[rev-vdW-DF2//r2SCAN+rVV10] S-adsorbed Ni(100) (θ = 4.2 S/nm², initially adsorbate-free surface), removal of one surface atom as Ni(g), 0.96 nm² supercell (remark: not checked against measurements; an upper bound; its electronic state is in doubt): removal energy (at the easiest site found, with any ligands taken from the surface) = 5.87 eV
[transition-state theory on ωB97M-V//r2SCAN+rVV10] amorphous Al2O3 surface bearing 7.2 OH groups per nm², reaction O-H* + Mo(MeCp)(CO)2(NO) → O-Mo(CO)2(NO)* + MeCpH (Mo(MeCp)(CO)2(NO) = dicarbonyl(methylcyclopentadienyl)(nitrosyl)molybdenum) at a full inhibitor layer of (dimethylamino)trimethylsilane (bound by SiMe3(NMe2) + H* → SiC3H9* + C2H7N; 2.7 per nm²), in-plane cell area 1.11 nm², pressure of the gas 10 Pa (remark: not checked against measurements; from a constrained structure, not a true saddle; one patch of a glass that a learned potential made; the slab has a lower form; with estimated vibrations): Arrhenius activation energy of the reaction from the adsorbed state (250 °C) = 2.47 eV, log10 of the rate constant of the reaction from the adsorbed state in s⁻¹ (250 °C) = -12.1, log10 of the reverse rate constant in s⁻¹ (250 °C) = 11.3, log10 of the reaction probability per collision (250 °C) = -22.8
[r²SCAN] 4H-SiC (P63mc) with Te on 2.08% of the Si sites (1.0×10²¹ cm⁻³), periodic array of neutral dopants, site beside 4 C (hexagonal), at the undoped r2SCAN lattice, a competing form, moved to the site beside 4 C (quasi-cubic), site symmetry m (remark: not checked against measurements): energy relative to the preferred form with site symmetry 3m = 0.03 eV, mean nearest-neighbor distance of Te = 2.136 Å, shortest nearest-neighbor distance of Te = 2.101 Å, longest nearest-neighbor distance of Te = 2.227 Å, displacement of Te from the lattice site = 0.36 Å
[RPBE ΔSCF on r2SCAN+rVV10 geometries] bare CoSi2(111), ending in a Si-Co-Si trilayer, Si atom (bonded to O and 3 C) of intact adsorbed SiMe3(OH), coverage 0.91 per nm² (remark: its lab check passed, but had no case like this; the hole is probably overscreened in this small cell): core-level Si 2p3/2 binding energy (from the Fermi level, calibrated to one measured line) = 101.66 eV, core-level Si 2p3/2 binding-energy shift (relative to the substrate's own line) = 2.16 eV